First-principles data

transition-state theory on RPBE-D3(0) on r2SCAN+rVV10 geometries gives a single CH$_{4}$ molecule on freestanding monolayer h-BN with a pore formed by removing one N atom and its three neighbors and replacing the 6 edge atoms with O (remark: not checked against measurements; rough, by a factor of ten or more; no tunnelling) a log10 of the rate of crossing the barrier through the sheet in s⁻¹ (per opening, from the gas at 1 bar, 25 °C) of -30.6 and a log10 of the rate of crossing the barrier through the sheet in s⁻¹ (per opening, from the gas at 1 bar, 400 °C) of -10.7.